## tetragonal ZnCoVTi2Si [P4/nmm]
r2SCAN results
remark: the magnetic order is undecided
largest atomic moment: 1.79 μB
magnetisation: 0.21 T
size of the spin polarisation at Fermi level: 12 %
lead of parallel spins over the best other order: 1 meV per magnetic atom

## triclinic Au5CuSe3 [P-1]
r2SCAN+rVV10 results
volume: 20.5 Å³ per atom